According to r2SCAN on HSE06 geometries, a Ge-for-Al substitution paired with a Zn-for-Al substitution in α-alumina (R$\bar{3}$c, rhombohedral) (charge -1, spin 1/2, about C3 symmetry, nucleus: O with 2 Al at 1.83 Å, 1 Ge at 1.99 Å and 1 Zn at 2.22 Å, 1.99 Å from the atom with the most spin, mean of 3 alike) (remark: this charge is never the stable one) has a ¹⁷O quadrupole coupling constant of 3.03 MHz and a N↑ − N↓ in the atom's Voronoi cell of 0.057 electrons.
At the r2SCAN on HSE06 geometries level, an Ag-for-Hf substitution in monoclinic hafnium oxide (charge +2, spin 1/2, about C1 symmetry, nucleus: O with 1 Ag at 2.02 Å and 2 Hf at 2.16 to 2.22 Å, 2.63 Å from the atom with the most spin) shows a ¹⁷O quadrupole coupling constant of -10.7 MHz and a N↑ − N↓ in the atom's Voronoi cell of 0.052 electrons.